{"formula": "Sb on W's site in amorphous Ru46W28N26", "case": "mean over sites", "xc": "PBEsol on r²SCAN geometries", "remark": "not checked against measurements; a learned potential made the glass; some hops end in hardly any well; only 2 sites gave a value; sites were chosen for an easy hop of the host's atom", "migration barrier into a neighboring W vacancy [eV]": 1.19}
{"formula": "Ge substituting for W in amorphous Ru46W28N26", "case": "unweighted average over sites", "xc": "PBEsol on r²SCAN geometries", "remark": "not checked against measurements; a learned potential made the glass; some hops end in hardly any well; only 2 sites gave a value; sites were chosen for an easy hop of the host's atom", "migration barrier into a neighboring W vacancy [eV]": 0.58}
{"formula": "B substituting for W in amorphous W2C", "case": "unweighted average over sites", "xc": "r²SCAN", "remark": "not checked against measurements; a learned potential made the glass; sites were chosen for an easy hop of the host's atom", "migration barrier into a neighboring W vacancy [eV]": 1.06}